Calculated properties

Zr2TiGe2 (space group P4/mbm) was studied in DFT-r2SCAN, where its electronic density of states near the Fermi level (within about 0.2 eV) equals 0.896 states/eV per atom.